Q: What does DFT (r2SCAN) give for Cu2Pd in #12 ([100] axis strained by +2.4%, remaining dimensions unchanged) (remark: without LO-TO splitting)?
A: The top optical phonon is 230 cm⁻¹.

Q: What does WC give for ordered Cs1.5Li1.5P in #166 (at the lattice parameters of Cs3Li3As2) (remark: without LO-TO splitting)?
A: The top optical phonon is 489 cm⁻¹.

Q: What does DFT (r2SCAN) give for ordered ScAl0.5Ga0.5WO6 in #147?
A: The hole mass (harmonic mean over directions) is 1.060 m_e, the highest zone-centre vibration of the computed cell is 827.5 cm⁻¹ and the energy of mixing from ScAlWO6 and ScGaWO6 in the P-31c structure is -0.714 meV/atom.

Q: What does DFT (PBEsol) give for ordered Rb0.5K0.5AgTe in #164?
A: The energy of formation is -0.6 eV per atom.

Q: What does WC give for AgNiBa2N in #123?
A: The volume is 23 Å³ per atom.

Task: estimate the hybrid DFT (HSE06) result for SnCu2Ba in #166 (at the lattice parameters of BaAu2Sn).
Answer: calculated band gap 0.0 eV

Q: What does PET-OMAD-S (machine-learned potential) give for Zn5BeS3Te3 in #156?
A: The volume is 23 Å³ per atom.

Q: What does SOGGA give for In3B2NAs4 in R3m?
A: The volume is 19 Å³ per atom.

Q: What does PET-OMat-S (machine-learned potential) give for IrCoLuGe2 in #119?
A: The lowest optical phonon at the zone centre (negative if imaginary) is 82.32 cm⁻¹.

Task: estimate the DFT (r2SCAN) result for Pt2TiHfCa in #119.
Answer: resistivity from phonons at 300 K (in the basal plane) 27.77 μΩ cm, resistivity from phonons at 300 K (along c) 19.56 μΩ cm, electron-phonon coupling constant λ 0.196 and electrons' mean free path at 300 K 12.08 nm

Q: What does WC+SOC give for AuNb2Hf in #123 (remark: doubtful)?
A: The mean Fermi velocity is 2.862 10⁵ m/s.

Q: What does GFN1-xTB (tight binding) give for B4P2AsSb in #156?
A: The lowest optical phonon at the zone centre (negative if imaginary) is 80.40 cm⁻¹.